Calculated properties

Formula & Symmetry & System & Method & Remark & Average DOS within approximately ±0.2 eV of the Fermi level [states/eV per atom] \\
\hline
tetragonal Nb2Cr2CN & P4mm & (110) surface, 8.5 Å film & LDA & doubtful & 0.629 \\